Calculated properties

When Be4KSbO7 (space group No. 186) is calculated with r2SCAN, the electric field gradient Vzz at K is 0.033 ×10²¹ V/m², the potassium electric field gradient (EFG) asymmetry parameter is 0.00, the size of the K NMR quadrupolar coupling CQ is 0.048 MHz, the max. NQR freq. (K) is 0.024 MHz, the electric field gradient Vzz at Sb is -0.28 ×10²¹ V/m² and the antimony electric field gradient (EFG) asymmetry parameter is 0.00.
When Rb3Li2GaMo4O16 (space group I-42d) is calculated with r2SCAN, the electric field gradient Vzz at Li is 0.015 ×10²¹ V/m², the lithium electric field gradient (EFG) asymmetry parameter is 0.22, the size of the Li NMR quadrupolar coupling CQ is 0.015 MHz, the max. NQR freq. (Li) is 0.007 MHz, the electric field gradient Vzz at Ga is -1.49 ×10²¹ V/m² and the gallium electric field gradient (EFG) asymmetry parameter is 0.00.